Simulation summary

crystal & system & functional & remark & result \\
\hline
the aqueous reaction H2O + Si(OH)3(OSiF3) → SiF3(OH) + Si(OH)4 & undissociated molecules at 1 mol/L in pure water, no explicit solvent & PBE0-D3(BJ)/SMD//B3LYP-D4 & checked against only a few measurements & reaction free energy at 25 °C -0.2 kJ mol⁻¹ \\
transformation of HF plus Si(OH)(AsH2)(SiH3)2 into SiF(OH)(AsH2)(SiH3) plus SiH4 under aqueous conditions & non-ionized species at 1 mol·L⁻¹ in pure water, solvent not modeled explicitly & LC-ωPBE-D3(BJ)/SMD//B3LYP-D4 & checked against only a few measurements; the continuum hydrates HF too weakly & reaction free energy at 25 °C -123.8 kJ mol⁻¹ \\
transformation of NH3 plus SiH2(SiH3)2 into SiH2(NH2)(SiH3) plus SiH4 under aqueous conditions & non-ionized species at 1 mol·L⁻¹ in pure water, solvent not modeled explicitly & r²SCAN-D4/SMD//B3LYP-D4 & checked against only a few measurements & reaction free energy at 25 °C -24.5 kJ mol⁻¹ \\
transformation of S(O)2(OH)(OOH) plus SiH2(GeH3)2 into H2SO4 plus SiH2(GeH3)(OGeH3) under aqueous conditions & non-ionized species at 1 mol·L⁻¹ in pure water, solvent not modeled explicitly & ωB97M-V/SMD//B3LYP-D4 & checked against only a few measurements & reaction free energy at 25 °C -440.4 kJ mol⁻¹; electronic reaction energy -443.3 kJ mol⁻¹ \\